At the HSE06+D3(BJ) level, TiZrSe$_{4}$Br$_{4}$ (C2) (lattice parameters set to ZrTiS$_{4}$Br$_{4}$ values) shows a computed smallest direct gap of 1.730 eV. According to DFT (PBEsol), Al1 Ga1 In4 N6 (No. 6) (+2% uniaxial strain along [100], other dimensions held) (remark: doubtful: the gap is so narrow that the bands may be crossed or inverted) has a computed smallest direct gap of 0.076 eV.